DFT results

orthorhombic Ca₂CdZnSe₄ (Amm2, no. 38)
functional: PBEsol
hole mass (harmonic mean over directions): 1.452 m_e
shear modulus (Hill average): 4.69 GPa
Young's modulus (Hill average): 13.59 GPa
Poisson's ratio (Hill average): 0.448
longitudinal speed of sound in a polycrystal: 3.503 km/s